1. amorphous SiO2 with 1.4 × 10¹⁴ free OH groups/cm², etch step (*O)2Si(OH)2 + H2O(g) + H2O(g) → (*O)Si(OH)3 + *OH + H2O(g) (H2O breaking the Si-O back bond, with a second H2O as the proton's relay; once the site has reacted with 1 H2O), at the Si that starts bonded to O at 1.61, O at 1.63, O at 1.63 and O at 1.64 Å, whose 1.61 Å bond breaks, 1.45 nm² cell: rev-vdW-DF2//r²SCAN+rVV10 (remark: r2SCAN+rVV10 missed its lab check on barriers; a higher saddle may lie on the way; one patch of a glass that a learned potential made; one site of one small amorphous model; the barrier may be largely the molecule's release from another site; the saddle may be that of another motion; the surface is metastable, as it has a lower form) energy barrier from the adsorbed reactants to the transition state 2.34 eV, barrier height relative to the separated reactants 0.22 eV, transition-state energy relative to the adsorbed products 1.04 eV